Computed values

crystal & symmetry & system & theory & remark & change in rigid work of separation per Sn atom relative to the pure crystal [eV] & maximum traction under rigid separation (estimated at the r2SCAN peak-traction opening) [GPa] & relative change in peak traction compared with the pure crystal, estimated at the r2SCAN peak opening [%] \\
\hline
MoSi$_{2}$ & I4/mmm, No. 139 & (001) cleavage through a layer of substitutional Sn on Si sites, C11b, Sn areal density 2.44 atoms/nm², i.e. 1 per 4 primitive cells of the cleavage plane, no net charge, cleavage between layers separated by 1.33 Å, symmetric Si termination & r2SCAN+rVV10 on r2SCAN geometries & not checked against measurements & -1.53 & 32.1 & -11.7 \\